First-principles data

Q: What does MACE-MPA-0 (machine-learned potential) give for Sc3Ti3Rh4In6 [Amm2]?
A: The shear modulus (Hill average) is 43.91 GPa, the Young's modulus (Hill average) is 115.0 GPa, the Poisson's ratio (Hill average) is 0.310, the longitudinal speed of sound in a polycrystal is 4.560 km/s, the transverse speed of sound in a polycrystal is 2.394 km/s and the elastic Debye temperature is 300.4 K.

Task: estimate the SevenNet-0 (machine-learned potential) result for Pd4NiCoSn2 [Pmmm].
Answer: shear modulus (Hill average) 40.48 GPa, Young's modulus (Hill average) 111.9 GPa, Poisson's ratio (Hill average) 0.382, longitudinal speed of sound in a polycrystal 4.496 km/s, transverse speed of sound in a polycrystal 1.963 km/s and elastic Debye temperature 265.1 K

Task: estimate the PET-OMAD-S (machine-learned potential) result for CsK5Sb2 [P3m1].
Answer: shear modulus (Hill average) 6.66 GPa, Young's modulus (Hill average) 16.80 GPa, elastic constant C11 22.14 GPa, elastic constant C12 9.64 GPa, elastic constant C13 4.29 GPa and elastic constant C33 24.82 GPa

Q: What does MACE-MPA-0 (machine-learned potential) give for Cd2As2O7 [P-1]?
A: The shear modulus (Hill average) is 30.59 GPa, the Young's modulus (Hill average) is 82.02 GPa, the Poisson's ratio (Hill average) is 0.341, the longitudinal speed of sound in a polycrystal is 5.000 km/s, the transverse speed of sound in a polycrystal is 2.458 km/s and the elastic Debye temperature is 336.9 K.